First-principles data

Sn2GeSiO8 [C2/m] was studied in GGA-PBEsol, where its heat of formation equals -1.91 eV/atom.
Within r²SCAN+SOC, tetragonal intermetallic HfZrCuZn [P4mm, tetragonal] is found to have a heat of formation of -0.18 eV/atom.